DFT results

MoVTe4, 2D sheet, in the WMoTe4 lattice by BLYP (remark: doubtful) -> vacuum work function 4.61 eV
diamond-cubic Ge [Fd-3m] by GFN1-xTB (tight binding) -> Voigt–Reuss–Hill shear modulus 33.27 GPa, Young's modulus (Voigt–Reuss–Hill average) 86.05 GPa, elastic tensor component C11 104.4 GPa, elastic tensor component C12 51.94 GPa, elastic tensor component C44 39.01 GPa, Poisson's ratio (Voigt–Reuss–Hill average) 0.293; vs measured: shear modulus = 55 GPa (polycrystal, 298 K), Young's modulus = 132 GPa, C11 = 129.2 GPa (diamond, single crystal), C12 = 48.3 GPa (diamond, 300 K), C44 = 67.2 GPa (single crystal), Poisson's ratio = 0.278 (close to -s12/s11, cube-axis value)